Simulation summary

crystal; space group; system; theory; remark; result
SiHN(C(CH3)(NCH3))(CH3) adsorbed on Co/Si-terminated CoSi2(110); -; -; optB88-vdW//rev-vdW-DF2; the same calculation in rev-vdW-DF2 missed its lab check; formation energy (against CH4(g), NH3(g), SiH4(g) and H2(g)) 2.31 eV
molybdenum mononitride; Pnma; vanadium interstitial defect; DFT (r2SCAN); "not checked against measurements; the perfect host can distort, which makes this less sure"; solution energy (against bulk V) 4.86 eV